Crystal; Symmetry; System; Functional; Remark; Formation energy [eV per atom]
Cd4ZnHgTe6; Pm; -; PBEsol+D3; -; -0.22
rhombohedral GeSe; R3m; sheet, 1 layer; rev-vdW-DF2; -; -0.08
Sc5InN6; Cmmm; -; vdW-DF-cx; doubtful: it includes the strain energy of another functional's geometry; -1.97
Ni3Te2; P21/m; -; GGA-PBE; -; -0.16
SnPbZrTiO6; R3m, No. 160; -; r²SCAN+rVV10; -; -2.64
Y2Lu2O3S3; Pm, No. 6; -; r²SCAN; doubtful: it includes the strain energy of another functional's geometry; -3.07
SnPb3Se2S2; Pmm2, No. 25; -; GGA-PBEsol; -; -0.51
Cd6Se3Te2S; Cm, No. 8; -; PET-OMAD-S (machine-learned potential); -; -0.50
WMoTe4; Pmn21, No. 31; 2D sheet, 1-layer; r²SCAN+rVV10; doubtful: it includes the strain energy of another functional's geometry; -0.12
Ge4SSe3; Pm, No. 6; -; rev-vdW-DF2; -; -0.34
NaAlI4; Pnma; -; PET-OMat-S (machine-learned potential); -; -1.04
InGa3Te2Se2; P3m1, No. 156; -; PET-OMat-S+D3(BJ) (machine-learned potential); -; -0.40
Ba2HfO4; I4/mmm, No. 139; -; GGA-PBEsol; doubtful: it includes the strain energy of another functional's geometry; -3.27
AgNbO3; R-3c, No. 167; -; MACE-MPA-0 (machine-learned potential); -; -1.46
ZrTiTe2P; -; sheet; PET-OMAD-S (machine-learned potential); -; -1.03
SnCSi4; Cm, No. 8; -; LAK; doubtful: it includes the strain energy of another functional's geometry; 0.53